{"compound": "(111) face of bare iridium", "system": "ordered monolayer of the carboxylic acid C8H8O2 (R-COOH → RCOO* + ½ H2, R = benzyl), 4.49 molecules/nm², 2 per cell", "method": "rev-vdW-DF2", "mean number of bonds to the surface [per molecule]": 2, "mean bond length from the molecule's O to the surface's Ir [Å]": 2.11}
{"compound": "unmodified GaN (10-10) surface", "system": "ordered monolayer of the thiol C7H8S (R-SH → RS* + H*, R = benzyl, H* on a surface anion), 3.04 molecules/nm², 1 per cell", "method": "rev-vdW-DF2", "mean number of bonds to the surface [per molecule]": 2, "mean bond length from the molecule's S to the surface's Ga [Å]": 2.50}
{"compound": "bare RuAl(110)", "system": "ordered monolayer of C6H6O (R-OH → RO* + ½ H2, R = phenyl), 3.19 molecules per nm², 2 per cell", "method": "rev-vdW-DF2", "remark": "r2SCAN+rVV10's magnetism here may be an artefact; a ring has leant over, and binds through its carbons", "mean number of bonds to the surface [per molecule]": 5, "mean bond length from the molecule's O to the surface's Al [Å]": 2.03, "mean bond length from the molecule's O to the surface's Ru [Å]": 2.34, "mean bond length from the molecule's C to the surface's Ru [Å]": 2.29, "bond length from the molecule's C to the surface's Al [Å]": 2.25}
{"compound": "(0001) face of bare ruthenium", "system": "ordered monolayer of the phosphonic acid C6H2F5O3P (R-PO(OH)2 → RPO3H* + ½ H2, R = pentafluorophenyl), 3.17 molecules/nm², 2 per cell", "method": "rev-vdW-DF2", "mean number of bonds to the surface [per molecule]": 3, "mean bond length from the molecule's O to the surface's Ru [Å]": 2.24}
{"compound": "bare monoclinic ZrO2(-111)", "system": "ordered monolayer of the carboxylic acid C8H8O2 (R-COOH → RCOO* + H*, R = benzyl, H* on a surface anion), 2.25 molecules per nm², 1 per cell", "method": "rev-vdW-DF2", "mean number of bonds to the surface [per molecule]": 2, "mean bond length from the molecule's O to the surface's Zr [Å]": 2.24}
{"compound": "H-terminated Si(111) (one H per surface Si atom)", "system": "ordered monolayer of the alkene C8H3F5 (Si-H* + R-CH=CH2 → Si-CH2CH2R*, R = pentafluorophenyl), 3.91 molecules/nm², 2 per cell", "method": "rev-vdW-DF2", "mean number of bonds to the surface [per molecule]": 1, "mean bond length from the molecule's C to the surface's Si [Å]": 1.92}
{"compound": "unpassivated (0001) face of hexagonal La2O3", "system": "ordered monolayer of the phosphonic acid C6H7O3P (R-PO(OH)2 → RPO3H* + H*, R = phenyl, H* on a surface anion), 3.74 molecules/nm², 2 per cell", "method": "rev-vdW-DF2", "remark": "protons moved, so the layer isn't quite the equation's product; includes a rearrangement of the surface", "mean number of bonds to the surface [per molecule]": 6, "mean bond length from the molecule's O to the surface's La [Å]": 2.63}
{"compound": "(111) face of bare aluminum", "system": "ordered monolayer of the thiol C7H8S (R-SH → RS* + ½ H2, R = benzyl), 3.63 molecules/nm², 1 per cell", "method": "rev-vdW-DF2", "mean number of bonds to the surface [per molecule]": 2, "mean bond length from the molecule's S to the surface's Al [Å]": 2.44}